Calculated properties

r2SCAN meta-GGA predicts that Sc6As2PS3 [C2/m, #12] has a nearest neighbours (Sc–P) of 2.60 Å, a nearest neighbours (Sc–S) of 2.65 Å and a nearest neighbours (Sc–As) of 2.67 Å.
r2SCAN+U gives Ag3MnF6 [P2_1/c, #14] a nearest neighbours (Mn–F) of 1.86 Å and a nearest neighbours (Ag–F) of 2.33 Å.